Simulation summary

1. MoCoAl2 (P4/mmm): PBEsol ⟨vF⟩ 3.922 10⁵ m/s
2. rock-salt zirconium(II) oxide: AM05 (remark: doubtful) ⟨vF⟩ 6.992 10⁵ m/s